{"compound": "TbNiGeH2", "space_group": "P63/mmc", "method": "r²SCAN", "formation energy [eV per atom]": -0.68}
{"compound": "Cs2NaInAs2", "space_group": "Ibam", "method": "r2SCAN+rVV10", "formation energy [eV per atom]": -0.69}
{"compound": "Be3HgTe4", "space_group": "C2", "method": "HSEsol", "formation energy [eV per atom]": -0.42}
{"compound": "BeWSiC2", "space_group": "P3m1", "method": "r²SCAN", "formation energy [eV per atom]": 0.14}
{"compound": "V2Ca3O8", "space_group": "C2/m", "method": "HSE", "formation energy [eV per atom]": -2.91, "experiment": "V2Ca3O8 (R3c): formation enthalpy -3782.5 kJ/mol (298 K)"}
{"compound": "LiAl3V2S8", "space_group": "Imm2", "method": "r²SCAN", "formation energy [eV per atom]": -1.28}
{"compound": "CdAg2GeS4", "space_group": "Pmn2_1", "method": "r²SCAN", "formation energy [eV per atom]": -0.45}
{"compound": "Ba3Ti3H2O7", "space_group": "P4/mmm", "method": "r²SCAN", "formation energy [eV per atom]": -2.79}